B at the C site with added H near the interface between SiO2 and 4H-SiC(11-20), interface 1, depth 2.2 Å on the 4H-SiC side by TASK (remark: one site in one model; a metastable level in HSE06; the same calculation in HSE06 missed its lab check) → Fermi level above the 4H-SiC VBM at which charge states +1 and 0 have equal formation energy 0.09 eV
cyclo[C(CH3)(SiH)CHCHCHCH]* + * → cyclo[C(CH3)(Si)CHCHCHCH]* + H* on Si-terminated ZrSi2(021), Miller indices referred to axes with c < a < b by harmonic transition-state theory on rev-vdW-DF2 (remark: this method missed its lab check on barriers) → log10 of the forward rate coefficient in s⁻¹ at 200 °C 11.6, log10 of the forward rate coefficient in s⁻¹ at 300 °C 12.3, log10 of the forward rate coefficient in s⁻¹ at 400 °C 12.7, log₁₀(k_−1/s⁻¹), reverse step, per site with θ = 1 for each reacting adsorbate, T = 300 °C 5.4
zinc-blende GaAs in F-43m, Ga on As's site next to N on As's site, in its lowest form at each charge by DD-r2SCAN → (-1/-2) CTL above the VBM 0.81 eV, shift per unit pressure of the (-1/-2) defect level measured from the valence band edge, ET − EV 13 meV/GPa, pressure derivative of the (-1/-2) level depth below the conduction-band minimum 101 meV/GPa
Ti3SiC2 in P63/mmc, Zn migration by the vacancy mechanism, on Si's site, paired with a vacancy of Si by RPBE on r2SCAN geometries (remark: not checked against measurements) → binding energy of the solute–vacancy pair (positive values mean binding) -0.02 eV
Hf0.5Zr0.5O2 in the tetragonal P42/nmc phase with 6.25% strontium and 6.25% tungsten substitution on the cation sublattice, fully relaxed, single Hf14Zr14Sr2W2O64 SQS by r2SCAN+rVV10 (remark: the tetragonal cell is distorted, and is tetragonal only on average) → mean Born charge of strontium 2.59 e, mean Born charge of hafnium 5.32 e, mean Born charge of zirconium 5.41 e, mean Born charge of tungsten 6.72 e, mean Born charge of oxygen -2.64 e
m-HfO2, zirconium-yttrium pair (Zr_Hf–Y_Hf), charge 0, spin 1/2, about C1 symmetry, nucleus: Zr with 7 O at 1.99 to 2.26 Å, part of the defect, 3.72 Å from the atom with the most spin by hybrid DFT (HSE06) (remark: the sign means little, as η is near 1) → ⁹¹Zr quadrupole coupling constant CQ -28.7 MHz, asymmetry of the EFG tensor 0.94
dissociation of adsorbed SiHCH3 into adsorbed CH3 and SiH on the (110) surface of tetragonal MoSi2, Mo/Si-terminated by r2SCAN+rVV10//rev-vdW-DF2 (remark: not checked against measurements) → surface reaction energy ΔE, each adsorbate in its own cell 0.64 eV
reaction Ti(CH3)Cp2* → Ti(CH3)(Cp)* + (Cp)* on Si-terminated C49-TiSi2(021) (axes a < c < b) by optB88-vdW//rev-vdW-DF2 (remark: this method puts whole depositions too far uphill) → surface reaction energy ΔE, each adsorbate in its own cell -0.58 eV
β-Si3N4 in P63/m, P on Si's site next to P on Si's site, net spin 1 μB at charge +1 and 0 μB at charge 0, in a metastable form at charge 0 by HISS + one-dimensional multiphonon theory with HSE06 coupling (remark: one charge is never the lowest (negative U); other routes probably dominate; depends on where the coupling is taken; such values missed their lab check badly, and real capture can be far faster) → direct multiphonon electron capture cross-section at 300 K, charge state +1 4.3e-17 cm²
the reactant complex of the gas-phase oxidative addition Pt(CH3)2 + PH3 → PtH(CH3)2(PH2), singlet by ωB97M-V//ωB97X-D3(BJ) (remark: not checked against measurements; strong spin-orbit coupling is left out) → enthalpy relative to the separated reactants at 298 K -117.0 kJ/mol
reaction MoH2(EtCp)2* → MoH2(cyclo[C(CHCH3)CHCHCHCH])(EtCp)* + H* on Mo(110) precovered with 9.1 NH per nm², surface cell area 1.75 nm² by harmonic transition-state theory on RPBE//rev-vdW-DF2 (remark: the layer rearranges into a higher form than its reference, and a lower one may exist; an adsorbate's ring lies on the surface, and has nearly left its metal; the layer has a lower arrangement that the search missed; may be too fast, as any rise to the separated fragments isn't counted; the reactant is unbound in this method, so this means little) → log10 of the forward rate coefficient in s⁻¹ at 200 °C 5.7, log10 of the forward rate coefficient in s⁻¹ at 300 °C 6.9, log10 of the forward rate coefficient in s⁻¹ at 400 °C 7.7
one B atom on suspended monolayer h-BN containing a six-atom single-ring pore edged by 6 atoms, each terminated with one H by HSE06-D3(BJ) on r2SCAN+rVV10 geometries (remark: barely checked against measurements; a lower state that displaces an atom of the sheet isn't counted) → binding energy at the most stable site (relative to the free atom, positive if bound) 1.10 eV, ΔE vs a pristine-sheet adatom (deepest site) -0.51 eV
(100)-oriented MgO with a clean surface, ligand transfer O* + SiF4 → O-SiF3* + F*, which hands F to a top Mg atom (originally bonded to 5 O), 1.41 nm² surface cell by RPBE//r2SCAN+rVV10 (remark: not checked against measurements; includes a rearrangement of the surface) → reaction energy from the separated reactants to the product 0.76 eV
ZB InP, platinum incorporated on the indium sublattice (Pt_In), total magnetization (μB): 3 for q = 0, 2 for q = -1 by DD-r2SCAN (remark: the spin is unsure; such values missed their lab check) → relaxation energy in charge state 0, from the equilibrium geometry of charge state -1 0.21 eV, dimensionless Huang–Rhys coupling constant S for the defect relaxing in charge state 0 from its charge -1 geometry 17, effective harmonic phonon energy of the q = 0 potential energy curve in the 0/-1 configuration coordinate diagram 11 meV, relaxation energy in charge state -1, from the equilibrium geometry of charge state 0 0.18 eV, dimensionless Huang–Rhys coupling constant S for the defect relaxing in charge state -1 from its charge 0 geometry 15, effective harmonic phonon energy of the q = -1 potential energy curve in the 0/-1 configuration coordinate diagram 11 meV
hydroxylated wurtzite ZnO(0001), with 5.6 bridging OH per nm², ordered monolayer of the silanetriol C10H7F17O3Si (O-H* + R-Si(OH)3 → O-Si(OH)2R* + H2O, R = 1H,1H,2H,2H-perfluorodecyl), areal density 3.7 nm⁻², 2-molecule supercell by optB88-vdW on rev-vdW-DF2 geometries (remark: not checked against measurements; the polar slab has an unscreened field; the silanes aren't cross-linked; protons moved, so the layer isn't quite the equation's product; includes a rearrangement of the surface) → ΔE_rxn per molecule (vs uncoated surface + gas, negative if favourable) -2.54 eV
silicon oxidation by aqueous H2O2 in the cluster approximation (Si-Si bond of Si(SiH3)(OH)2-SiH3), stepwise oxidation mechanism, 6 additional explicit waters, etchant concentration 1 mol/L by ωB97M-V/SMD//B3LYP-D4 (remark: this method missed its lab check) → Gibbs free energy of activation ΔG‡ at 25 °C for the greatest climb from the reactants or any previously reached minimum 87.9 kJ/mol, log10 of the Eyring rate constant per bond (s⁻¹) at 25 °C and 1 M etchant -2.6, log_10 of the second-order transition-state theory rate constant per bond in M⁻¹ s⁻¹ (25 °C, dilute limit) -2.6
amorphous Ga-Zn oxide (Ga:Zn = 2:1), O atom (bonded to 3 Ga; 2.59 Å from the defect) at an O vacancy holding one H (charge +1; as H on metal; the missing O was bonded to 2 Ga and 1 Zn; nearest metals Zn at 1.9 Å, Ga at 2.0 Å, Ga at 2.5 Å, Ga at 3.1 Å and Ga at 3.2 Å) by DFT (r2SCAN) (remark: not checked against measurements; a learned potential made the glass; without the cell's charged background, about 0.2 eV higher per unit of positive charge; with the core hole its sign may differ) → initial-state contribution to the O 1s binding energy shift from the average over O atoms in the defect-free film 0.78 eV, O 1s BE shift (initial state only, same atom, defective minus pristine) 0.36 eV
bare CoSi2(111), ending in a Si-Co-Si trilayer, Si atom (bonded to 3 H and N) of intact adsorbed SiH3(NMe2), coverage 0.91 per nm² by RPBE ΔSCF on r2SCAN+rVV10 geometries (remark: its lab check passed, but had no case like this; at best metastable, as a reacted form is lower) → Si 2p3/2 binding energy (referenced to the Fermi level, calibrated to one measured line) 101.28 eV, Si 2p3/2 chemical shift referenced to the substrate's own Si 2p3/2 line 1.78 eV
hydroxylated anatase TiO2(001), with 4.7 terminal OH per nm², surface Ti atom (bonded to 5 O, and to O of the adsorbate; 1.6 Å below the adsorbate-free surface's top heavy atom) beside intact adsorbed BuOH, coverage 0.78 per nm² by r2SCAN+rVV10 (remark: the real surface's full reconstruction is left out) → min. Ti-O bond distance 1.82 Å, maximum Ti–O bond length 1.99 Å, surface–adsorbate Ti–O bond length 2.16 Å
NiHCl(ads) → NiCl(ads) + H(ads) on Al-terminated NiAl(100) by rev-vdW-DF2 → transition-state Ni–H bond length for the bond being broken 2.86 Å, ν_imag of the transition state (magnitude, slab frozen) 486 cm⁻¹, q_Bader(ads) at the TS -2.63 e, ZPE difference between transition state and initial state -0.07 eV
oxygen vacancy near the a-La2O3/a-HfO2 interface, 3.2 Å from interface 1 in a-HfO2, coordinated by 4 Hf by hybrid DFT (HSE06) (remark: one site in one model) → total spin magnetisation in charge state +1 1 Bohr magnetons, shortest Hf-Hf distance across the vacancy in charge state +1 3.37 Å, peak single-atom spin from Hirshfeld population analysis, on Hf, in the +1 charge state 0.31 Bohr magnetons
additional S atom in a-TiN, one cell, lowest-energy site, Ti neighbor distances 2.39, 2.50, 2.53, 2.55, 2.62, 2.71 Å, no zero-point correction by PBEsol on rescaled r2SCAN geometries (remark: not checked against measurements; a site's energy may be too low, if the glass itself settled; a most stable site has a host atom moved to another place, and a lower one may have been missed; a learned potential made the glass) → lowest site solution energy per atom referenced to gaseous S2 in its triplet state -3.33 eV
non-crystalline Ga2O3, O atom (neighbours Ga at 1.83 Å (which has 5 O), Ga at 1.92 Å (5 O), Ga at 1.93 Å (5 O); 2.35 Å from the defect) at interstitial H (charge -1; as H on metal; nearest metals Ga at 1.6 Å, Ga at 2.0 Å, Ga at 2.7 Å, Ga at 2.9 Å and Ga at 2.9 Å) by DFT (r2SCAN) (remark: such values missed their lab check; a learned potential made the glass; usually not the lowest form at this charge) → ¹⁷O quadrupolar coupling constant C_Q 5.36 MHz, asymmetry ηQ of the quadrupole coupling tensor 0.14
diamond-cubic Ge, fluorine-aluminum pair (F_i–Al_Ge), ground-state structure at each charge state q by hybrid DFT (HSE06) (remark: it may have changed its form) → defect level (0/-2) above Ev with -2% biaxial strain in the (001) plane, in the energetically preferred orientation 0.453 eV
metathesis reaction MoOCl3 + Al(C2H5)3 → MoO(C2H5)Cl2 + Al(C2H5)2Cl in the gas phase by PW6B95-D3(BJ)//ωB97X-D3(BJ) (remark: not checked against measurements) → reaction enthalpy ΔHr (298 K) -96.4 kJ/mol
hydrogenated amorphous Si network (H12Si108) in which 10% of the atoms are H, reaction Si-Si + CH3OH → Si-OCH3 + H-Si of one molecule with one Si-Si bond, avg. over 3 typical bond sites by rev-vdW-DF2 on r2SCAN+rVV10 geometries (remark: barely checked against measurements; a learned potential made the glass; probably about 0.2 eV too low, to judge by coupled cluster on molecules; many such bonds gave no path; at some sites the attacked bond doesn't fully break; at some sites a higher saddle may lie on the way) → barrier height from the molecule's lowest-energy configuration adjacent to the bond 2.35 eV
monoclinic ZrO2, fluorine-aluminum pair (F_i–Al_Zr), charge -1, spin 1/2, about C1 symmetry, nucleus: O with 1 O at 2.07 Å and 3 Zr at 2.21 to 2.26 Å, part of the defect and with the most spin by r2SCAN on HSE06 geometries (remark: this charge is never the stable one; in a test radical the isotropic part was over 25% off the all-electron value) → isotropic ¹⁷O HFCC -88.3 MHz, ¹⁷O anisotropic HFCC A_aniso (A∥ = A_iso + 2A_aniso) -94.5 MHz
monolayer PtSe2 on a polar monolayer of CuGaP2Se6, √3×√3 on 1×1 cells, rotated by 30°, the polar layer strained to fit, the polar layer's dipole away from PtSe2, which lies on its side without the Cu by HSE06 on r2SCAN+rVV10 geometries (remark: not checked against measurements) → valence band maximum of PtSe2 relative to that of the polar layer 0.442 eV, PtSe2 VBM vs. vacuum below the polar layer -5.622 eV, energy of the PtSe2 conduction band minimum minus that of the polar layer 0.597 eV, energy of the PtSe2 conduction band bottom minus the vacuum energy under the polar layer -3.657 eV
amorphous GaZnO_x (Ga/Zn = 1/5), O atom (bonded to 4 Zn; 3.71 Å from the defect) at an O vacancy holding two H (charge +2; as one H on metal and a hydroxyl; the missing O was bonded to 1 Ga and 3 Zn; nearest metals Ga at 1.7 Å, Zn at 2.1 Å, Zn at 2.1 Å, Zn at 2.3 Å and Zn at 3.4 Å) by HSE06 on r2SCAN geometries (remark: such values missed their lab check; a learned potential made the glass; the sign means little, as η is near 1) → ¹⁷O quadrupolar coupling constant C_Q -2.05 MHz
Ru(0001) (clean surface), surface Ru atom (bonded to 9 Ru, and to Cl of the adsorbate; level with the adsorbate-free surface's top heavy atom; one of 2 alike) beside intact adsorbed SiMeCl3, adsorbate coverage of 0.99 per nm² by r2SCAN+rVV10 (remark: at best metastable, as a reacted form is lower) → minimum bond distance r_min(Ru–Ru) 2.60 Å, longest Ru-Ru bond distance 2.74 Å, surface–adsorbate Ru–Cl bond length 2.62 Å
amorphous SiO2 with 4.1 OH per nm², etch step (*O)2Si(OH)2 + H2O(g) → (*O)Si(OH)3 + *OH (H2O breaking the Si-O back bond), at a site where one Si atom starts bonded to O at 1.60, O at 1.63, O at 1.64, O at 1.64 Å, 1.45 nm² cell by rev-vdW-DF2//r2SCAN+rVV10 (remark: r2SCAN+rVV10 missed its lab check on barriers; a higher saddle may lie on the way; one patch of a glass that a learned potential made; one site of one small amorphous model; the surface is metastable, as it has a lower form) → Ea,rev 0.92 eV
zinc-blende SiGe, oxygen-phosphorus pair (O_i–P_Ge), an ordered alloy, charge -1, C2v symmetry, local vibrational mode: the 8th highest of 8, in a phonon gap by DFT (r2SCAN) → proportion of the vibrational mode's kinetic energy localised on the oxygen of the defect 0.30, proportion of the vibrational mode's kinetic energy localised on the phosphorus of the defect 0.07, mode KE fraction on one Si at 2.28 Å from defect P (higher of 2 values) 0.04, lower of the kinetic energy distribution (KED) fractions for the 2 silicon atoms 2.28 Å from the defect's phosphorus 0.04, angular deviation from ⟨110⟩ of the motion of the oxygen atom in the defect 0 °